Calculated properties

formula; space group; case; theory; result
cubic MgZn₃Po₄; P-43m; -; revM11; computed Eg (direct) 4.208 eV
O1-nickel dioxide; P-3m1; -; PBEsol0; computed energy band gap 3.47 eV
tetragonal Sr₄Hf₃O₁₀; I4/mmm; -1% biaxial strain in the (110) plane; r²SCAN; average volume per atom 14.2 Å³/atom
SiSSe; P21/c; +1% uniaxial strain along [001]; HSE06+D3; "largest S–ligand distance in the first coordination shell 2.133 Å; mean transverse normal strain -0.238 %"
triclinic C₁₂H₁₂N₂Te₂; P-1; +1.5% uniaxial strain along [001]; r2SCANh; computed energy band gap 2.13 eV
rhombohedral YGaCO; R-3m; -; GGA-PBEsol; ΔHf -1.42 eV per atom
orthorhombic CuSn₂Te₃; Immm; on the lattice of AgSn2Te3; r²SCAN; "mean nearest-neighbour (NN) spacing 3.000 Å; average distance from the Cu site to its 6 nearest neighbors 2.968 Å"
monoclinic Cu₂Si₂PBi₃; C2; -; SOGGA; electronic density of states near the Fermi level (within about 0.2 eV) 0.209 states/eV per atom